First-principles data

* Pt<sub>2</sub>AuIn<sub>2</sub> (Immm, #71): r2SCAN electrons per atom (filled shells, Pt 5d) 9.1, band centre from the Fermi level (filled shells, Pt 5d) -3.26 eV, electrons per atom (filled shells, Au 5d) 9.6, band centre from the Fermi level (filled shells, Au 5d) -4.80 eV, electrons per atom (filled shells, In 5s) 1.1, band centre from the Fermi level (filled shells, In 5s) -6.37 eV
* Ba<sub>3</sub>Tb<sub>2</sub>O<sub>5</sub>Cl<sub>2</sub> (I4/mmm, #139): r2SCAN electrons per atom (filled shells, Cl 3p) 5.7, band centre from the valence band top (filled shells, Cl 3p) -2.76 eV
* Rb<sub>2</sub>AuGaH<sub>6</sub> (Cm, #8): r2SCAN electrons per atom (filled shells, Rb 4p) 6.0, band centre from the valence band top (filled shells, Rb 4p) -9.90 eV, electrons per atom (filled shells, Au 5d) 9.7, band centre from the valence band top (filled shells, Au 5d) -1.52 eV, electrons per atom (filled shells, Ga 4s) 0.9, band centre from the valence band top (filled shells, Ga 4s) -6.07 eV
* Hg<sub>2</sub>MnTa<sub>2</sub>Se<sub>6</sub> (C2/m, #12): r2SCAN+rVV10 electrons per atom (filled shells, Hg 5d) 10, band centre from the Fermi level (filled shells, Hg 5d) -5.72 eV, electrons per atom (filled shells, Mn 3d) 5.4, band centre from the Fermi level (filled shells, Mn 3d) -3.33 eV, electrons per atom (filled shells, Ta 5d) 3.7, electrons per atom (filled shells, Se 4p) 4.5
* Sc<sub>4</sub>MgIn<sub>5</sub> (P4/mmm, #123): r2SCAN electrons per atom (filled shells, Sc 3d) 1.9, band centre from the Fermi level (filled shells, Sc 3d) -1.45 eV, electrons per atom (filled shells, In 5s) 1.2, band centre from the Fermi level (filled shells, In 5s) -5.87 eV, electrons per atom (filled shells, In 5p) 2.5, band centre from the Fermi level (filled shells, In 5p) -2.68 eV
* C<sub>14</sub>H<sub>21</sub>BrO<sub>3</sub> (P2<sub>1</sub>, #4): r2SCAN+rVV10 electrons per atom (filled shells, Br 4p) 5.1, band centre from the valence band top (filled shells, Br 4p) -1.63 eV
* LaGa<sub>2</sub> (I4<sub>1</sub>/amd, #141): r2SCAN electrons per atom (filled shells, Ga 4p) 2.2, band centre from the Fermi level (filled shells, Ga 4p) -2.26 eV
* CoCrTeO<sub>6</sub> (P-31c, #163): r2SCAN+U electrons per atom (filled shells, Co 3d) 7.1, band centre from the Fermi level (filled shells, Co 3d) -2.78 eV, electrons per atom (filled shells, Cr 3d) 3.9, band centre from the Fermi level (filled shells, Cr 3d) -2.93 eV, electrons per atom (filled shells, Te 5s) 0.7, band centre from the Fermi level (filled shells, Te 5s) -10.12 eV
* Ba<sub>4</sub>InO (I4<sub>1</sub>/a, #88): r2SCAN electrons per atom (filled shells, O 2p) 5.3, band centre from the Fermi level (filled shells, O 2p) -3.96 eV
* Li<sub>2</sub>V<sub>6</sub>O<sub>13</sub> (C2/m, #12): r2SCAN+U electrons per atom (filled shells, V 3d) 3.0, band centre from the Fermi level (filled shells, V 3d) -4.23 eV, electrons per atom (filled shells, O 2p) 4.9, band centre from the Fermi level (filled shells, O 2p) -4.68 eV
* BaPu(PO4)2 (C2/m): r2SCAN+U electrons per atom (filled shells, P 3p) 1.0, band centre from the valence band top (filled shells, P 3p) -4.97 eV, electrons per atom (filled shells, O 2p) 5.0, band centre from the valence band top (filled shells, O 2p) -2.72 eV
* LaVO<sub>4</sub> (P2<sub>1</sub>/c, #14): r2SCAN electrons per atom (filled shells, La 5d) 1.0, band centre from the valence band top (filled shells, La 5d) -2.51 eV, electrons per atom (filled shells, La 4f) 0.2, band centre from the valence band top (filled shells, La 4f) -1.54 eV, electrons per atom (filled shells, V 3d) 2.9, band centre from the valence band top (filled shells, V 3d) -2.91 eV
* BaCa<sub>4</sub>Au<sub>2</sub> (P2<sub>1</sub>/m, #11): r2SCAN electrons per atom (filled shells, Ba 5p) 6.0, band centre from the Fermi level (filled shells, Ba 5p) -14.52 eV, electrons per atom (filled shells, Au 5d) 9.8, band centre from the Fermi level (filled shells, Au 5d) -4.80 eV
* Gd2SCl4 (C2/c): r2SCAN electrons per atom (filled shells, Gd 5d) 1.6, electrons per atom (filled shells, Gd 4f) 7.1, band centre from the valence band top (filled shells, Gd 4f) -4.05 eV, electrons per atom (filled shells, S 3p) 4.7, band centre from the valence band top (filled shells, S 3p) -0.95 eV, electrons per atom (filled shells, Cl 3p) 5.4
* Tl<sub>2</sub>IrF<sub>6</sub> (P-3m1, #164): r2SCAN electrons per atom (filled shells, F 2p) 5.5, band centre from the valence band top (filled shells, F 2p) -4.50 eV
* Cs<sub>3</sub>Y<sub>2</sub>NpTe<sub>6</sub> (C2/m, #12): r2SCAN+rVV10 electrons per atom (filled shells, Cs 5p) 6.0, band centre from the valence band top (filled shells, Cs 5p) -9.10 eV, electrons per atom (filled shells, Y 4d) 1.8, electrons per atom (filled shells, Np 6d) 1.9, electrons per atom (filled shells, Np 5f) 4.2, band centre from the valence band top (filled shells, Np 5f) -0.44 eV